First-principles data

formula & case & method & remark & C_Q(¹¹⁵In) [MHz] \\
\hline
amorphous InGaZnO4 (cooled at 3 K/ps) & In atom (bonded to 5 O; 3.98 Å from the defect) at an O vacancy holding one H (charge -1; as H on metal; the missing O was bonded to 2 In, 1 Ga and 1 Zn; nearest metals In at 1.3 Å, In at 2.1 Å, Ga at 2.3 Å, Zn at 2.7 Å and Ga at 3.4 Å) & LAK on r2SCAN geometries & such values missed their lab check, which had only other elements; a learned potential made the glass; metals trap two of the electrons, and in HSE06 such forms are almost never as stable as charge +1 & 358 \\